Simulation summary

According to r²SCAN+rVV10 shifted to the HSE06 gap, monoclinic C₆H₁₂O (Pc) has an optical absorption edge at 1 μm⁻¹ (direct transitions only) of 7.51 eV, a calculated onset–gap separation (E_onset − E_gap) of 0.35 eV, an optical absorption edge at 10 μm⁻¹ (direct transitions only) of 8.12 eV, an optical absorption coefficient for vertical transitions at a wavelength of 589 nm of 0.00 per μm and an ideal solar conversion efficiency of a 0.5 micron thick PV cell without phonon-assisted absorption of 0.0 %.